pair of neutral F and Ga atoms in vacuum, pair energy minus the sum of the isolated-atom energies, lowest state found; scalar-relativistic Hartree-Fock (remark: not checked against measurements); interaction energy (1 Å apart): 37.91 eV; interaction energy (1.1 Å apart): 19.67 eV; interaction energy (1.2 Å apart): 8.872 eV; interaction energy (1.3 Å apart): 2.608 eV; interaction energy (1.4 Å apart): -0.928 eV; interaction energy (1.5 Å apart): -2.833 eV
silicon dangling bond back-bonded to three silicon atoms near the interface of Si2N2O with Si(001), 1.0 Å into the Si from interface 2, total charge -1, reaction: Si-H → H in one of that atom's back bonds; DFT-HSE06 (remark: one path at one site in one model; a carrier stays in the bands, so the reacting atoms have another charge; this method missed its lab check); forward barrier: 1.70 eV; reverse barrier: 0.27 eV; reaction energy (final less initial state): 1.43 eV
Ru(0001) slab with H adatoms in threefold fcc sites at full monolayer coverage, N atom (in C11H24HfN3, which has no bond to the surface; bonded to H, 2 C and Hf) of reacted HfCp(NMe2)3 (turned into C11H24HfN3 (with H from the slab, with no bond to the surface)), θ = 0.99 nm⁻²; r2SCAN ΔSCF on r2SCAN+rVV10 geometries (remark: not checked against measurements; other products may be lower; the hole is probably overscreened in this small cell; a charge-transfer final state, so the main line may lie higher); core-level N 1s binding-energy shift (relative to N bonded to 2 C and Hf in gaseous HfCp(NMe2)3, after adding the adsorbate-free surface's work function): 2.97 eV; final-state (screening) part of the N 1s shift (relative to N bonded to 2 C and Hf in gaseous HfCp(NMe2)3, after adding the adsorbate-free surface's work function): -1.24 eV
monoclinic HfO2 [P21/c], Mg on Hf's site next to interstitial Cu, in its lowest form at each charge; DD-r2SCAN (remark: the supercell may bias an open shell's anisotropy; not checked against measurements); slope of the formation energy with tensile biaxial strain in the (001) plane (charge 0): -64 meV/%; slope of the formation energy with tensile strain under uniaxial stress along [100] (charge 0): -65 meV/%